DFT results

- CoAu2Te5 (P-1): r²SCAN+rVV10 D_calc 8.41 g/cm3, E_compound − E_competing phases 40 meV/atom, cohesive energy of the solid 3.22 eV atom⁻¹, density of states at the Fermi level 0.25 per eV per atom
- Sr2Y2Se5 (P-1): r²SCAN D_calc 4.50 g/cm3, E_compound − E_competing phases 24 meV/atom, cohesive energy of the solid 4.99 eV atom⁻¹
- RbAgF4 (I4/mcm): r²SCAN D_calc 4.08 g/cm3, cohesive energy of the solid 3.08 eV atom⁻¹
- Ga5BiP4 (P21): r²SCAN+rVV10 D_calc 5.18 g/cm3, E_compound − E_competing phases 53 meV/atom, cohesive energy of the solid 3.55 eV atom⁻¹
- Sc3Si4Bi3 (P63/mmc): r²SCAN+rVV10 D_calc 6.41 g/cm3, E_compound − E_competing phases 388 meV/atom, cohesive energy of the solid 4.10 eV atom⁻¹, density of states at the Fermi level 0.71 per eV per atom
- CsAsO3 (Pbcm): r²SCAN D_calc 4.41 g/cm3, E_compound − E_competing phases 30 meV/atom, cohesive energy of the solid 4.06 eV atom⁻¹
- Ti7Ge (C2/m): r²SCAN D_calc 5.02 g/cm3, E_compound − E_competing phases 84 meV/atom, cohesive energy of the solid 4.75 eV atom⁻¹, density of states at the Fermi level 0.91 per eV per atom
- PdRu2O4 (P-1): r²SCAN D_calc 7.49 g/cm3, E_compound − E_competing phases 296 meV/atom, cohesive energy of the solid 4.73 eV atom⁻¹, density of states at the Fermi level 0.37 per eV per atom
- MoGe3P5 (P21/m), spin-unpolarized: r²SCAN+rVV10 D_calc 4.34 g/cm3, cohesive energy of the solid 4.10 eV atom⁻¹, density of states at the Fermi level 0.04 per eV per atom
- ZnGaAsPo (P3m1): r²SCAN D_calc 6.46 g/cm3, E_compound − E_competing phases 90 meV/atom, cohesive energy of the solid 2.63 eV atom⁻¹, density of states at the Fermi level 0.02 per eV per atom
- YCoMnF7 (P21/c): r²SCAN+U D_calc 4.49 g/cm3, E_compound − E_competing phases 13 meV/atom
- Ru3WO8 (Immm): r²SCAN D_calc 7.90 g/cm3, E_compound − E_competing phases 33 meV/atom, cohesive energy of the solid 5.62 eV atom⁻¹, density of states at the Fermi level 0.27 per eV per atom